Simulation summary

C5H4BrNO3 (space group Pna21)
functional: r2SCAN+rVV10
mean Bader charge (C): 0.29 e
mean Bader charge (H): 0.14 e
mean Bader charge (O): -0.72 e
mean Bader charge (N): 0.27 e
mean Bader charge (Br): -0.13 e